Relaxed structures from a DFT study of Zn on Hf's site near the interface of amorphous HfO2 on amorphous InGaZn4O7

They can include metastable forms and reference structures, such as a clean host or a free molecule. Learned potentials proposed many of the starting structures, and made any amorphous part.

A periodic cell (Ga11Hf39In11O157Zn45, charge -2), relaxed in r2SCAN:
263
Lattice="11 0 0 0 11 0 0 0 26.5684" pbc="T T T"
O 4.392 8.545 0.149
O 10.948 7.069 0.564
O 2.923 6.438 0.682
In 1.451 2.489 0.789
O 6.772 8.914 0.919
O 9.713 9.452 0.884
Zn 0.144 10.747 1.032
Zn 7.344 7.054 1.11
O 6.166 5.5 1.316
Zn 5.909 1.727 1.395
O 1.27 4.435 1.458
Zn 2.852 8.322 1.458
O 1.851 9.917 1.471
O 5.158 10.919 1.512
In 7.987 10.46 1.587
O 10.849 1.543 2.002
Zn 4.429 5.999 1.97
Zn 3.312 0.029 2.116
Zn 10.163 7.899 2.177
O 7.806 1.399 2.302
O 2.617 1.837 2.425
Zn 5.533 9.098 2.503
O 5.412 3.177 2.553
O 8.888 4.096 2.685
Zn 6.914 4.324 2.702
Ga 9.297 2.332 2.764
O 8.422 7.23 2.775
O 4.231 7.77 2.89
Zn 1.478 5.152 3.189
O 3.46 5.379 3.591
O 0.124 6.484 3.647
O 7.03 9.933 3.577
Zn 0.989 1.825 3.675
In 3.738 3.179 3.699
O 10.267 9.153 3.894
O 3.962 10.604 3.991
In 9.029 5.706 4.117
Zn 5.768 0.215 4.374
O 1.722 3.495 4.418
O 9.97 1.869 4.502
O 2.19 8.358 4.541
Zn 8.222 8.73 4.501
O 7.068 4.892 4.614
Ga 3.593 7.003 4.626
Zn 10.173 10.929 4.691
Ga 0.413 7.938 4.755
O 5.035 2.064 5.012
O 1.252 0.293 5.078
Ga 2.728 10.031 5.152
Zn 6.371 3.366 5.487
O 8.278 7.203 5.664
O 5.037 7.378 5.717
Zn 1.048 4.695 5.875
O 10.043 4.969 5.85
O 8.891 10.358 6.035
Zn 9.565 3.073 6.088
Zn 6.522 6.157 6.099
O 2.388 6.102 6.166
O 5.99 10.84 6.375
Ga 1.168 1.374 6.619
O 0.115 7.951 6.566
Zn 4.673 1.329 6.747
O 7.774 2.417 6.671
Zn 5.301 8.96 6.824
Ga 7.699 0.499 6.859
O 0.472 3.031 6.912
O 5.329 4.505 6.865
O 3.272 9.491 6.868
O 2.846 1.131 7.335
In 9.459 6.604 7.327
Zn 3.712 5.373 7.447
Zn 10.225 9.605 7.361
Zn 1.998 7.731 7.537
O 0.02 0.394 7.684
O 7.591 5.585 7.954
O 6.255 8.375 8.426
O 5.202 2.067 8.485
In 6.532 3.732 8.454
Ga 2.687 10.508 8.451
O 7.757 0.29 8.661
Zn 0.636 3.92 8.711
O 10.651 5.578 8.718
O 3.457 6.942 8.722
O 9.386 8.433 8.7
O 1.402 9.211 8.79
O 2.591 4.211 8.879
Zn 3.323 2.441 9.218
Ga 0.24 0.976 9.439
Zn 5.82 0.539 9.464
In 6.76 6.543 9.628
O 4.219 10.301 9.556
Zn 4.584 8.349 9.7
O 2.066 0.876 9.777
In 7.737 9.399 9.809
O 10.706 2.653 9.851
O 5.333 4.992 10.02
In 10.932 9.028 10.312
Zn 8.338 1.444 10.391
O 7.356 3.2 10.402
In 3.254 5.619 10.41
O 10.095 10.982 10.425
Ga 10.311 5.973 10.464
O 8.466 6.141 10.865
O 0.629 7.164 10.927
O 6.948 0.126 10.97
O 6.317 8.099 10.964
O 4.033 2.268 11.078
Zn 5.569 3.496 11.418
O 9.073 8.861 11.434
In 3.418 0.133 11.475
O 3.82 7.428 11.474
Zn 8.45 4.321 11.662
O 10.487 4.609 11.728
Zn 10.777 2.66 11.831
O 1.691 9.942 11.863
Zn 2.103 8.07 12.055
O 2.404 4.797 12.167
O 9.068 1.749 12.284
Zn 9.241 10.636 12.339
Zn 2.719 2.789 12.475
Zn 8.238 7.5 12.523
O 4.864 9.979 12.502
Ga 5.182 8.146 12.637
Zn 6.379 0.113 12.82
O 0.999 1.927 13.141
Zn 0.518 5.57 13.099
O 5.146 4.21 13.204
O 3.655 1.039 13.462
O 6.56 7.254 13.534
Zn 1.154 10.93 13.546
O 8.177 4.237 13.584
O 1.41 7.246 13.626
O 6.505 1.851 13.749
O 7.774 10.166 13.686
Zn 3.479 5.111 13.821
O 9.561 6.699 13.799
O 10.431 10.073 13.818
Ga 8.277 2.398 13.869
Zn 6.475 5.298 14.029
Zn 10.701 8.202 14.228
O 4.161 8.324 14.307
O 2.944 3.267 14.462
Zn 4.036 10.343 14.539
Hf 4.8 2.305 14.736
O 10.948 4.415 14.704
O 9.368 1.638 15.144
Hf 1.101 2.855 15.128
O 2.1 10.058 15.059
Hf 2.498 7.815 15.331
Hf 8.904 10.445 15.297
Hf 9.237 5.389 15.366
O 3.074 5.902 15.525
Zn 6.766 7.839 15.575
O 7.247 5.934 15.712
O 8.631 8.49 15.929
O 4.818 0.686 15.979
O 0.576 7.814 16.015
O 5.136 3.771 16.068
O 8.262 3.805 16.244
O 0.809 1.331 16.31
O 7.625 0.442 16.528
O 10.431 10.087 16.559
O 1.906 3.577 16.875
O 5.874 9.001 16.855
Hf 1.399 10.406 17.013
O 2.906 8.728 17.148
Hf 8.83 2.099 17.203
O 9.773 6.089 17.188
O 5.202 6.268 17.176
Hf 3.491 4.833 17.272
Hf 10.103 8.12 17.343
Hf 6.615 4.678 17.388
Hf 5.918 10.962 17.589
O 10.275 3.515 18.08
Hf 4.531 7.896 18.085
O 2.175 0.685 18.32
O 7.284 2.765 18.294
O 10.129 0.994 18.372
Hf 0.99 2.279 18.389
O 4.92 4.139 18.573
O 2.976 6.283 18.567
O 0.407 9.309 18.591
O 7.668 5.778 18.802
O 8.773 8.596 18.894
O 4.783 9.816 18.899
O 7.449 0.148 19.018
O 5.122 1.422 19.22
Hf 9.579 5.105 19.202
O 2.31 3.735 19.329
O 0.316 6.766 19.448
Hf 9.323 10.559 19.577
O 5.604 7.395 19.823
Hf 4.174 3.12 20.116
Hf 1.817 5.568 20.228
Hf 7.176 1.91 20.268
Hf 7.651 7.606 20.263
O 8.632 3.565 20.369
Hf 1.024 8.648 20.377
O 0.613 1.912 20.47
Hf 4.349 10.866 20.513
O 2.395 10.177 20.586
O 10.91 4.597 20.777
O 8.931 1.045 20.864
O 8.961 6.338 20.975
O 2.619 7.479 20.955
O 10.851 10.234 21.028
O 5.895 3.307 21.139
O 3.346 1.542 21.203
O 3.604 4.933 21.284
O 8.334 9.432 21.291
O 6.144 0.429 21.424
Hf 10.015 2.662 21.524
Hf 4.691 7.247 21.669
Hf 1.566 0.638 21.783
O 4.715 9.336 21.858
O 10.939 7.869 22.081
O 6.71 7.885 22.157
O 1.373 5.761 22.412
Hf 10.191 5.815 22.517
O 7.861 2.442 22.717
O 5.798 5.786 22.66
Hf 6.595 9.942 22.678
O 10.826 1.049 22.924
O 1.728 3.108 22.89
Hf 9.907 9.767 22.852
Hf 6.545 3.956 22.992
O 1.532 9.643 23.011
O 10.301 3.822 23.207
Hf 2.94 4.525 23.198
O 3.643 7.198 23.415
Hf 1.613 7.614 23.381
O 8.3 5.383 23.497
O 4.634 3.368 23.635
O 8.282 10.768 23.569
O 2.354 0.88 23.768
O 8.867 8.143 23.767
Hf 7.107 6.991 24.09
O 5.723 0.51 24.239
Hf 0.524 2.372 24.443
O 0.006 6.661 24.502
O 6.077 8.81 24.508
Hf 7.77 1.408 24.635
Hf 4.056 1.763 24.838
O 10.729 9.653 24.79
Zn 9.136 4.031 24.913
O 2.5 5.574 24.897
O 7.171 3.475 25.011
Hf 1.807 10.34 24.991
O 9.55 1.997 25.126
O 2.15 8.327 25.237
O 5.606 6.033 25.272
O 2.389 2.848 25.507
Hf 3.917 7.08 25.494
Hf 9.86 8.026 25.636
O 10.995 4.027 25.737
O 3.65 10.925 25.759
O 8.186 6.952 25.92
O 0.828 0.827 26.049
Hf 5.561 10.103 26.053
O 7.266 0.331 26.33
Zn 5.887 4.314 26.279
O 5.052 2.53 26.38
Hf 1.077 5.604 26.38

A periodic cell (Ga11Hf39In11O157Zn45, charge -2), relaxed in r2SCAN:
263
Lattice="11 0 0 0 11 0 0 0 26.5684" pbc="T T T"
O 4.404 8.547 0.156
O 10.957 7.076 0.563
O 2.934 6.446 0.698
In 1.448 2.488 0.812
O 6.782 8.915 0.928
O 9.725 9.454 0.875
Zn 0.156 10.745 1.043
Zn 7.357 7.055 1.111
O 6.177 5.503 1.315
Zn 5.917 1.732 1.417
O 1.279 4.44 1.478
Zn 2.87 8.327 1.476
O 1.869 9.922 1.463
O 5.171 10.923 1.516
In 8.001 10.459 1.595
O 10.852 1.541 2.013
Zn 4.444 6.001 1.982
Zn 3.325 0.035 2.125
Zn 10.168 7.901 2.18
O 7.815 1.403 2.299
O 2.623 1.838 2.441
Zn 5.549 9.101 2.518
O 5.412 3.191 2.555
O 8.893 4.1 2.695
Zn 6.919 4.332 2.71
Ga 9.301 2.336 2.775
O 8.432 7.232 2.772
O 4.245 7.774 2.9
Zn 1.487 5.165 3.206
O 3.469 5.387 3.599
O 0.131 6.498 3.649
O 7.043 9.943 3.584
Zn 0.994 1.834 3.688
In 3.743 3.188 3.71
O 10.274 9.168 3.895
O 3.975 10.607 3.997
In 9.031 5.718 4.124
Zn 5.778 0.224 4.382
O 1.728 3.505 4.426
O 9.977 1.876 4.511
O 2.198 8.371 4.543
Zn 8.235 8.762 4.538
O 7.07 4.903 4.619
Ga 3.598 7.011 4.638
Zn 10.185 10.938 4.714
Ga 0.421 7.953 4.757
O 5.043 2.074 5.016
O 1.265 0.304 5.085
Ga 2.739 10.041 5.161
Zn 6.38 3.376 5.498
O 8.281 7.214 5.668
O 5.042 7.391 5.723
Zn 1.05 4.711 5.881
O 10.045 4.983 5.854
O 8.895 10.356 6.047
Zn 9.572 3.085 6.099
Zn 6.525 6.168 6.106
O 2.394 6.114 6.165
O 5.996 10.85 6.378
Ga 1.177 1.393 6.622
O 0.121 7.962 6.566
O 7.783 2.422 6.67
Zn 4.679 1.338 6.752
Zn 5.303 8.972 6.83
Ga 7.706 0.506 6.869
O 0.481 3.05 6.911
O 5.33 4.518 6.868
O 3.277 9.51 6.879
O 2.851 1.148 7.347
In 9.46 6.626 7.334
Zn 10.249 9.613 7.39
Zn 3.713 5.386 7.453
Zn 1.993 7.745 7.544
O 0.011 0.42 7.671
O 7.592 5.598 7.959
O 6.259 8.394 8.428
O 5.203 2.081 8.485
In 6.528 3.75 8.465
Ga 2.68 10.527 8.463
O 7.747 0.304 8.67
Zn 0.635 3.943 8.71
O 10.672 5.614 8.715
O 3.453 6.963 8.719
O 9.393 8.441 8.712
O 1.38 9.239 8.777
O 2.592 4.223 8.885
Zn 3.32 2.449 9.224
Ga 0.219 1.002 9.427
Zn 5.796 0.555 9.479
In 6.761 6.565 9.63
O 4.196 10.315 9.589
Zn 4.584 8.368 9.707
O 2.042 0.892 9.784
O 10.659 2.676 9.809
In 7.753 9.416 9.814
O 5.332 5.013 10.023
O 10.074 0.003 10.411
Zn 8.319 1.451 10.396
O 7.352 3.214 10.41
In 3.246 5.647 10.409
In 10.974 9.07 10.362
Ga 10.318 6.013 10.459
O 8.471 6.168 10.861
O 0.644 7.184 10.944
O 6.922 0.129 10.972
O 6.302 8.125 10.958
O 4.052 2.255 11.072
Zn 5.565 3.508 11.42
O 9.093 8.879 11.441
In 3.371 0.122 11.509
O 3.809 7.445 11.478
Zn 8.452 4.346 11.652
O 10.482 4.634 11.707
Zn 10.753 2.683 11.783
O 1.644 9.937 11.887
Zn 2.101 8.076 12.114
O 2.413 4.819 12.161
O 9.06 1.75 12.287
Zn 9.263 10.654 12.346
Zn 2.723 2.818 12.422
Zn 8.287 7.514 12.532
Ga 5.201 8.11 12.636
O 4.83 9.945 12.572
Zn 6.354 0.11 12.813
O 1.021 1.975 13.016
Zn 0.518 5.54 13.106
O 5.148 4.213 13.209
O 3.638 1.023 13.469
O 6.612 7.235 13.5
O 8.179 4.238 13.576
Zn 1.15 0.01 13.68
O 1.414 7.199 13.668
O 7.762 10.166 13.656
O 6.497 1.846 13.76
Zn 3.485 5.109 13.829
O 9.586 6.705 13.827
O 10.429 10.078 13.843
Ga 8.271 2.399 13.869
Zn 6.481 5.299 14.012
Zn 10.736 8.211 14.237
O 4.242 8.156 14.345
O 2.951 3.265 14.43
Zn 4.071 10.277 14.524
Hf 4.778 2.266 14.737
O 10.92 4.377 14.686
O 2.191 9.856 14.959
Hf 1.127 2.81 15.069
O 9.359 1.649 15.162
Hf 2.538 7.751 15.346
Hf 8.868 10.451 15.276
Hf 9.233 5.361 15.352
Zn 6.728 7.822 15.545
O 2.992 5.795 15.565
O 1.003 0.998 15.718
O 7.23 5.923 15.71
O 8.592 8.497 15.906
O 4.803 0.632 15.97
O 5.091 3.717 16.102
O 0.602 7.968 16.066
O 8.228 3.796 16.248
O 7.576 0.461 16.49
O 10.333 10.132 16.613
O 1.867 3.392 16.885
O 5.865 8.971 16.863
Hf 1.349 10.315 16.873
Hf 8.774 2.091 17.201
O 9.787 6.097 17.158
O 5.157 6.231 17.164
O 2.909 8.687 17.171
Hf 3.44 4.74 17.288
Hf 10.038 8.127 17.326
Hf 6.586 4.678 17.383
Hf 5.902 10.932 17.578
O 1.99 0.691 18.148
O 10.268 3.533 18.071
Hf 4.521 7.859 18.094
O 10.145 1.048 18.34
O 7.257 2.781 18.309
Hf 0.93 2.295 18.523
O 4.908 4.132 18.597
O 2.954 6.233 18.559
O 0.31 9.325 18.614
O 7.672 5.775 18.791
O 8.726 8.601 18.877
O 4.789 9.792 18.914
O 7.486 0.166 18.973
O 5.109 1.403 19.22
Hf 9.575 5.106 19.204
O 2.317 3.732 19.338
O 0.317 6.761 19.468
Hf 9.362 10.547 19.542
O 5.605 7.37 19.83
Hf 4.189 3.12 20.144
Hf 1.826 5.578 20.233
Hf 7.189 1.894 20.252
Hf 7.649 7.606 20.268
O 8.631 3.564 20.373
Hf 1.025 8.655 20.356
O 0.618 1.919 20.529
O 2.392 10.198 20.532
Hf 4.359 10.852 20.518
O 8.953 1.036 20.836
O 10.908 4.587 20.786
O 2.64 7.49 20.923
O 8.967 6.343 20.977
O 10.868 10.246 21.037
O 3.345 1.53 21.209
O 5.913 3.283 21.154
O 3.625 4.946 21.282
O 8.354 9.43 21.276
O 6.165 0.416 21.412
Hf 9.982 2.663 21.568
Hf 4.696 7.246 21.671
Hf 1.579 0.61 21.814
O 4.707 9.337 21.878
O 10.953 7.892 22.084
O 6.711 7.897 22.16
O 1.385 5.782 22.411
Hf 10.209 5.82 22.515
O 7.916 2.451 22.717
O 5.819 5.782 22.656
Hf 6.593 9.948 22.693
Hf 9.896 9.773 22.839
O 10.838 1.051 22.943
O 1.769 3.148 22.94
Hf 6.575 3.958 22.992
O 1.609 9.657 23.003
O 10.324 3.834 23.227
Hf 2.981 4.569 23.21
O 3.635 7.152 23.412
Hf 1.614 7.633 23.386
O 8.315 5.386 23.496
O 4.659 3.382 23.648
O 8.285 10.777 23.566
O 2.355 0.901 23.786
O 8.866 8.152 23.766
Hf 7.116 6.992 24.091
O 5.739 0.511 24.234
Hf 0.557 2.378 24.457
O 0.016 6.664 24.5
O 6.077 8.807 24.514
Hf 7.788 1.409 24.655
Hf 4.072 1.78 24.849
O 10.762 9.632 24.758
Zn 9.16 4.033 24.923
O 2.515 5.561 24.931
O 7.193 3.477 25.006
Hf 1.83 10.346 25.003
O 9.567 1.999 25.134
O 2.172 8.329 25.237
O 5.614 6.034 25.27
Hf 3.922 7.08 25.505
O 2.413 2.831 25.554
Hf 9.87 8.029 25.633
O 0.015 4.021 25.758
O 3.67 10.93 25.758
O 8.197 6.953 25.917
O 0.834 0.819 26.056
Hf 5.573 10.102 26.063
O 7.29 0.317 26.328
Zn 5.907 4.319 26.279
O 5.093 2.526 26.381
Hf 1.09 5.603 26.401

A periodic cell (Ga11Hf39In11O157Zn45, charge +4), relaxed in r2SCAN:
263
Lattice="11 0 0 0 11 0 0 0 26.5684" pbc="T T T"
O 4.404 8.531 0.123
O 10.935 7.06 0.564
O 2.925 6.425 0.664
In 1.431 2.49 0.803
O 9.695 9.438 0.91
O 6.713 8.892 0.993
Zn 0.115 10.754 1.036
Zn 7.324 7.055 1.146
O 6.159 5.492 1.317
O 1.88 9.94 1.301
Zn 5.92 1.739 1.43
Zn 2.857 8.322 1.441
O 1.258 4.436 1.457
O 5.178 10.932 1.49
In 7.975 10.444 1.622
O 10.828 1.539 2.002
Zn 4.407 5.993 1.987
Zn 3.306 0.036 2.08
Zn 10.148 7.884 2.199
O 7.777 1.411 2.263
O 2.611 1.83 2.427
O 5.376 3.21 2.533
Zn 5.488 9.129 2.599
O 8.85 4.099 2.698
Zn 6.896 4.332 2.729
Ga 9.272 2.331 2.767
O 8.395 7.225 2.784
O 4.202 7.767 2.882
Zn 1.445 5.158 3.195
O 3.439 5.387 3.61
O 0.097 6.501 3.639
O 7.024 9.951 3.602
Zn 0.963 1.835 3.682
In 3.698 3.195 3.714
O 10.236 9.156 3.913
O 3.988 10.552 3.944
In 9.026 5.709 4.129
Zn 5.765 0.249 4.39
O 1.689 3.512 4.419
O 9.943 1.868 4.503
O 2.176 8.358 4.548
O 7.047 4.887 4.621
Ga 3.579 7.009 4.648
Zn 8.213 8.768 4.572
Zn 10.169 10.934 4.708
Ga 0.398 7.947 4.764
O 5.017 2.081 4.998
O 1.265 0.307 5.074
Ga 2.733 10.035 5.133
Zn 6.37 3.354 5.513
O 8.221 7.192 5.68
O 5.045 7.397 5.713
Zn 1.042 4.705 5.9
O 10.032 4.987 5.863
Zn 9.566 3.084 6.094
Zn 6.504 6.147 6.12
O 8.874 10.353 6.054
O 2.389 6.124 6.231
O 5.992 10.877 6.39
Ga 1.16 1.386 6.618
O 0.078 7.94 6.571
Zn 4.651 1.342 6.744
O 7.766 2.439 6.692
Zn 5.34 8.998 6.763
Ga 7.707 0.526 6.876
O 0.457 3.038 6.924
O 5.34 4.558 6.871
O 3.289 9.515 6.855
In 9.447 6.598 7.342
O 2.835 1.165 7.359
Zn 10.225 9.598 7.366
Zn 3.69 5.351 7.501
Zn 1.976 7.71 7.55
O 0.045 0.369 7.692
O 7.574 5.601 7.981
O 6.333 8.402 8.391
Ga 2.659 10.511 8.418
O 5.188 2.103 8.477
In 6.554 3.733 8.464
O 7.771 0.327 8.687
Zn 0.613 3.92 8.727
O 10.643 5.593 8.747
O 9.4 8.437 8.736
O 3.463 6.967 8.847
O 1.425 9.17 8.803
O 2.585 4.223 8.887
Zn 3.296 2.437 9.196
Zn 5.813 0.579 9.442
Ga 0.218 0.965 9.444
Zn 4.615 8.413 9.492
O 4.213 10.328 9.531
In 6.71 6.546 9.651
O 2.046 0.854 9.79
In 7.742 9.41 9.783
O 10.677 2.638 9.856
O 5.325 4.966 10.031
In 10.927 8.999 10.311
Zn 8.337 1.436 10.397
O 7.347 3.18 10.424
In 3.265 5.574 10.461
Ga 10.264 5.969 10.481
O 10.122 10.943 10.464
O 8.407 6.185 10.894
O 6.001 8.084 10.93
O 6.897 0.087 10.957
O 0.566 7.156 11.032
O 4.021 2.249 11.075
In 3.372 0.103 11.404
Zn 5.573 3.481 11.43
O 8.984 8.894 11.479
Zn 8.394 4.335 11.658
O 10.401 4.603 11.742
Zn 10.763 2.667 11.824
O 1.714 9.855 11.895
O 2.269 4.657 12.121
O 3.712 6.954 12.11
Zn 2.05 7.981 12.154
O 9.065 1.689 12.29
Zn 9.264 10.632 12.381
Zn 2.737 2.757 12.477
Zn 8.235 7.485 12.543
O 4.81 9.969 12.582
Ga 5.137 8.074 12.688
Zn 6.38 0.108 12.79
O 0.991 1.891 13.124
Zn 0.502 5.549 13.076
O 5.138 4.219 13.212
O 3.615 1.047 13.417
Zn 1.136 10.911 13.509
O 8.152 4.226 13.597
Zn 3.478 5.279 13.627
O 6.574 7.292 13.574
O 6.482 1.849 13.698
Ga 8.26 2.377 13.839
O 9.517 6.706 13.838
O 1.264 7.252 13.779
O 7.713 10.182 13.779
O 10.411 10.134 13.971
Zn 6.445 5.335 14.059
O 2.954 3.272 14.416
Zn 10.57 8.222 14.367
O 4.189 8.426 14.444
Zn 4.027 10.386 14.454
Hf 4.819 2.381 14.724
O 10.949 4.361 14.665
O 2.144 10.11 15.019
O 9.364 1.647 15.144
Hf 1.105 2.808 15.074
Hf 9.228 5.312 15.283
Hf 2.487 7.859 15.335
Hf 8.836 10.481 15.328
O 3.073 5.942 15.452
Zn 6.921 7.887 15.636
O 7.292 5.978 15.738
O 4.785 0.702 15.91
O 8.88 8.566 16.038
O 5.161 3.803 16.056
O 0.566 8.351 16.143
O 8.2 3.788 16.226
O 0.873 1.288 16.306
O 7.534 0.53 16.479
O 1.929 3.574 16.819
O 5.954 9.015 16.881
Hf 1.443 10.352 17.018
O 9.902 5.928 17.116
O 5.195 6.29 17.14
O 2.957 8.779 17.13
Hf 8.746 2.133 17.155
Hf 3.496 4.881 17.212
O 10.159 10.576 17.156
Hf 6.603 4.723 17.388
Hf 10.253 7.845 17.586
Hf 5.859 10.987 17.554
O 10.168 0.694 18.134
Hf 4.563 7.924 18.068
O 10.246 3.268 18.154
O 2.232 0.624 18.315
Hf 1.116 2.286 18.329
O 7.277 2.823 18.313
O 4.906 4.189 18.547
O 2.929 6.308 18.511
O 0.539 9.207 18.609
O 7.715 5.801 18.788
O 8.799 8.473 18.9
O 4.77 9.834 18.897
O 7.441 0.144 18.951
O 5.131 1.444 19.198
Hf 9.574 5 19.233
O 2.315 3.749 19.278
O 0.198 6.683 19.295
Hf 9.189 10.408 19.632
O 5.592 7.359 19.805
Hf 4.185 3.156 20.091
Hf 7.164 1.916 20.236
Hf 1.802 5.582 20.182
Hf 7.633 7.497 20.256
O 0.61 1.878 20.384
O 8.613 3.582 20.411
Hf 1.079 8.735 20.443
Hf 4.37 10.898 20.51
O 2.41 10.223 20.644
O 8.964 1.088 20.709
O 10.939 4.564 20.755
O 2.609 7.469 20.933
O 8.949 6.259 21.013
O 10.808 10.242 21.023
O 5.902 3.312 21.12
O 3.357 1.583 21.182
O 8.291 9.41 21.239
O 3.58 4.932 21.255
O 6.171 0.428 21.401
Hf 10.043 2.65 21.499
Hf 4.687 7.241 21.657
Hf 1.574 0.706 21.791
O 4.726 9.33 21.834
O 10.95 7.838 22.05
O 6.716 7.856 22.15
O 1.363 5.742 22.393
O 5.83 5.764 22.621
Hf 10.194 5.82 22.553
Hf 6.6 9.911 22.646
O 7.878 2.417 22.718
O 10.82 1.082 22.909
O 1.71 3.062 22.864
Hf 9.973 9.717 22.888
Hf 6.526 3.93 22.965
O 1.436 9.635 23.018
O 10.312 3.816 23.196
Hf 2.919 4.518 23.175
O 3.645 7.153 23.396
Hf 1.617 7.586 23.387
O 8.313 10.736 23.52
O 4.625 3.368 23.617
O 8.302 5.329 23.584
O 8.9 8.091 23.743
O 2.382 0.851 23.769
Hf 7.106 6.993 24.099
O 5.744 0.52 24.224
Hf 0.532 2.369 24.459
O 0.01 6.664 24.501
O 6.096 8.811 24.487
Hf 7.755 1.318 24.621
Hf 4.055 1.756 24.815
O 10.719 9.658 24.836
Zn 9.113 3.968 24.872
O 2.481 5.559 24.873
O 7.158 3.41 25.014
Hf 1.812 10.331 25.033
O 9.527 2.039 25.133
O 2.18 8.322 25.216
O 5.617 6.007 25.253
O 2.417 2.832 25.513
Hf 3.913 7.046 25.486
O 0.001 4.014 25.713
Hf 9.853 8.026 25.669
O 3.674 10.944 25.758
O 8.134 7.021 25.946
O 0.801 0.847 26.027
Hf 5.562 10.087 26.043
O 7.317 0.228 26.295
Zn 5.92 4.334 26.279
O 5.153 2.533 26.368
Hf 1.073 5.598 26.385
